With transition-state theory on r2SCAN+rVV10 (no better than guessing on published processes), we obtain for the initial uptake of bis(cyclopentadienyl)ruthenium after the inhibitor ethanol (100 Pa; a layer with a one-molecule gap in each cell wherever it stays) on pristine TiN(100) compared to amorphous Si<sub>3</sub>N<sub>4</sub> bearing NH<sub>2</sub> (4.3 nm⁻²) and NH (4.3 nm⁻²) (gas-phase precursor at a pressure of 10 Pa) (remark: this method missed its lab check on sticking probabilities; first steps on ideal surfaces, not a film's selectivity; one patch of a glass that a learned potential made; the limits are for a further step that takes 1 s or no time; the slab has a lower form; this approach missed its lab check on selectivity; uptake on Si3N4 is rough; uptake on TiN(100) may be too low) a lower limit of log10 of the uptake rate on TiN(100) over that on Si<sub>3</sub>N<sub>4</sub> at 150 °C of -8.3, a lower limit of log10 of the uptake rate on TiN(100) over that on Si<sub>3</sub>N<sub>4</sub> at 250 °C of -9.0, a lower limit of log10 of the uptake rate on TiN(100) over that on Si<sub>3</sub>N<sub>4</sub> at 350 °C of -9.4, an upper limit of log10 of the uptake rate on TiN(100) over that on Si<sub>3</sub>N<sub>4</sub> at 150 °C of 2.7, an upper limit of log10 of the uptake rate on TiN(100) over that on Si<sub>3</sub>N<sub>4</sub> at 250 °C of 2.3 and an upper limit of log10 of the uptake rate on TiN(100) over that on Si<sub>3</sub>N<sub>4</sub> at 350 °C of 2.1.